Simulation summary

LiLa2IrO6 (P21/c), neutral O vacancy by r²SCAN -> net magnetic moment of the vacancy supercell relative to the pristine supercell 0.00 Bohr magnetons
Ti2Mn4Al3 (P-3m1), (10-12)-oriented surface by r²SCAN -> specific surface energy 1.90 J/m^2
CrVSe3 (P21/m) by r2SCAN+rVV10 -> calculated Eg^dir 0.59 eV
In3Se4 (R-3m) by PBEsol -> V/N 24.9 Å³ per atom
AgSbSe (Pnma) by r²SCAN -> G 11 GPa, Young's modulus (Y) 30 GPa
CaLa5Sn3 (Pnma) by r²SCAN -> V/N 34.8 Å³ per atom
CsK(ClO4)2 (P21/m) by r²SCAN -> crystal density 2.96 g/cm3, E_hull (compound itself excluded from the hull) 51 meV/atom, crystal binding energy relative to isolated atoms 2.92 eV per atom
Ag2SnSe3 (Cc), (110)-oriented surface by r2SCAN+rVV10 -> specific surface energy 0.37 J/m^2
rhombohedral barium titanate (R3m) by r²SCAN -> calculated band gap Eg 2.87 eV; vs observed: BaTiO3 (P4mm): band gap 3.3 eV (n-type)
Ca24Ru5VO36 (P-3) by HSE06 (remark: the magnetic order is undecided) -> magnetic moment per atom 0.05 Bohr magnetons per atom
CsZn4P3 (P4/mmm), temperature: 300 by Boltzmann equation in PET-MAD, on a structure that the potential relaxed and DFT didn't -> mean lattice thermal conductivity κL at 300 K (BTE, machine learning potential) 1.61 W m-1 K-1, lattice thermal conductivity (LTC) along the highest-LTC direction, MLFF-based BTE, 300 K 2.01 W m-1 K-1, lowest directional lattice thermal conductivity at 300 K from the Boltzmann transport equation with a machine-learning interatomic potential 0.80 W m-1 K-1, highest-to-lowest directional ratio of lattice thermal conductivity κl at 300 K obtained by solving the BTE with a machine learning potential (MLP) 2.52, mean phonon thermal conductivity κph at 300 K for isotopically pure material (Boltzmann transport, machine-learned force field) 1.62 W m-1 K-1, MLIP-predicted mean relative line width of the phonon modes at 300 K from the Peierls-Boltzmann equation 5.77 %
Cu2MgSiSeS3 (Cm) by HSE06 -> calculated Eg^dir 2.69 eV, calculated E_gap with SO coupling 2.68 eV
Mn5Ga3 (P4/mmm), (111) surface by r²SCAN -> WF 4.23 eV
Sc17Ir6WO36 (P1) by r²SCAN -> calculated band gap Eg 1.02 eV
SrNbO4 (P-1) by r2SCAN+rVV10 -> V/N 15.3 Å³ per atom
ordered CdTe0.25Se0.75 (Pmm2) by derived from a search for surface states (r2SCAN+rVV10) (remark: may differ on a face or cut of like energy) -> surface band gap as a percentage of the bulk gap at the semi-local level 96 %